Simulation summary

formula & space group & system & theory & result \\
\hline
Nb$_{4}$PbGaC$_{2}$ & P-6m2, no. 187 & - & PET-MAD-S 1.6 (machine-learned potential) & K$_{0}$ 151 GPa \\
W4Ru2CoCu & Amm2 & - & r2SCAN & cell volume per atom 14.1 Å^3/atom \\
HfZr$_{2}$S$_{4}$Se$_{2}$ & P-3m1, no. 164 & - & TASK & harmonic mean of the directional hole effective masses 0.385 m0; optical transition energy (median) 5.266 eV \\
La$_{4}$PdPt$_{3}$Si$_{4}$ & P1, no. 1 & C2 order & PBEsol+DMFT & calculated energy band gap 0.00 eV \\
LaCr2Si2 & I4/mmm & +1.6% uniaxial strain along [110] & BEEF-vdW & total magnetic moment per atom 0.00 Bohr magnetons per atom \\
Au$_{5}$Zn & P-62m, no. 189 & -1.5% uniaxial strain along [0001] & r2SCAN & D(E) averaged from about 0.2 eV below to about 0.2 eV above E$_{F}$ 0.258 states/eV per atom; E(ε) − E(0) 0.720 meV atom⁻¹; stress along the uniaxial loading direction (positive for tension) -0.687 GPa \\
Al$_{4}$NP$_{2}$As & P3m1, no. 156 & at 7.5 GPa & HSE06 & calculated energy band gap 0.82 eV \\
SiCl2F3I & Cmce & at 1 GPa & r2SCAN+D3(BJ) & cell parameter a 6.269 Å; b lattice parameter 8.211 Å; c 22.84 Å; density 3.197 g/cc; nearest-neighbor distance averaged over all atoms 1.956 Å; distance from chlorine to the closest atom in its first coordination shell 2.485 Å \\